A (100) slab of orthorhombic CrWB (space group Immm) (film 9.1 angstroms in thickness) was studied in PET-OMat-S (machine-learned potential), where its surface energy per unit area equals 3.9 J m⁻².
Ga_{Zn} in rhombohedral Zn3Si3WO12 (space group R3) (1/6 substitution) was studied in PBEsol, where its total spin magnetic moment of the cell equals 1 μ_B and its largest local spin magnetic moment μ_spin equals 0.256 μ_B.
Zn substituting for Fe (site 6 of 7) in MnFe7Pt3Ni3 (space group P4mm) (7.14% Zn) was studied in PBEsol, where its density of states within about 0.4 eV of the Fermi energy equals 0.951 states/eV per atom, its spin polarisation of the electronic states near the Fermi level equals -33.71 %, its total spin magnetic moment of the cell equals 47.27 μ_B and its largest local spin magnetic moment μ_spin equals 2.980 μ_B.
Within PBEsol, tetragonal Sc5As4S (space group I4/m) is found to have a lowest optical-branch frequency at the BZ center (negative for an imaginary mode) of 109.1 1/cm.
tetragonal Sn2In (space group I4/mmm) was studied in TM, where its ΔH_f equals -0.1 eV/atom.
Within HSE06, a (100) slab of tetragonal Al3Co (space group P4_2/mnm) (film 12.4 angstroms in thickness) (remark: doubtful: it includes the strain energy of another functional's geometry) is found to have a surface energy per unit area of 2.1 J m⁻².
Va_{Rh} (q = 0) (next to 6 Ga, 6 Rh and 2 Sc) in orthorhombic Ga3Rh4Sc (space group Pmmm) (32-atom supercell) was studied in PBEsol, where its density of states within about 0.4 eV of the Fermi energy equals 0.336 states/eV per atom.
Within HSE06, tetragonal Ir5Ti4Sc (space group P4/mmm) is found to have a density of states within about 0.2 eV of the Fermi energy of 0.503 states/eV per atom.
orthorhombic Au2Ca2Ba (space group Cmc2_1) was studied in LDA, where its density of states within about 0.4 eV of the Fermi energy equals 0.709 states/eV per atom.
CaAg2In (space group P63/mmc) was studied in SevenNet-l3i5 (machine-learned potential), where its ΔH_f equals -0.3 eV/atom.
Ga_{Ti} in L12 Rh3Ti (1/8 substitution) was studied in HSE06 (remark: doubtful: it includes the strain energy of another functional's geometry), where its substitution energy equals 1.3 eV.
Mo_{Cu} (q = 0) (next to 4 Cu, 4 Mo and 4 Pt) in tetragonal Cu3Pt2Mo3 (space group P-4m2) (32-atom supercell, referenced to the pure elements) was studied in r²SCAN+SOC, where its formation energy equals -0.2 eV.